First-principles data

- amorphous In-Ga-Zn-O (In:Ga:Zn = 3:1:2), O atom (bonded to 1 Ga and 3 Zn; 3.72 Å from the defect) at an O vacancy holding one H (charge -1; as H on metal; the missing O was bonded to 3 In; nearest metals In at 1.9 Å, In at 2.2 Å, In at 2.2 Å, Zn at 3.5 Å and Zn at 3.5 Å): HSE06 on r²SCAN geometries (remark: such values missed their lab check; a learned potential made the glass; it may ionize in a larger cell; metals trap two of the electrons, and in HSE06 such forms are almost never as stable as charge +1; includes a lasting rearrangement of the glass) quadrupole coupling C_Q of ¹⁷O 4.00 MHz